First-principles data

CaV2O6 (No. 12)
functional: vdW-DF2
cell volume per atom: 15.0 Å³ per atom

VPdNi2Ge2 (P4mm), at 10 GPa
functional: r2SCAN+SOC
cell volume per atom: 12.6 Å³ per atom

InAl3P4 (No. 25)
functional: HSE06
cell volume per atom: 21.6 Å³ per atom

RbCu3SSe (No. 156)
functional: r2SCAN+SOC
cell volume per atom: 26.1 Å³ per atom